Calculated properties

Crystal, Space group, Case, Functional, Remark, Result
gas-phase ion-pair formation e⁻ + CrCpF → CrF⁺ + Cp⁻ + e⁻, -, -, r2SCAN-D4//ωB97X-D3(BJ), not checked against measurements, thermochemical threshold Eth(0 K) 9.65 eV
Al8SbAs7, F-43m, "F on As's site, an ordered alloy, on the 24g site with 4 Al neighbours at a mean 2.47 Å", r2SCAN with HSE06 band edges, such peaks were too low in GaN, "free-to-bound emission peak (radiative electron capture, initial q = +2) 0.53 eV"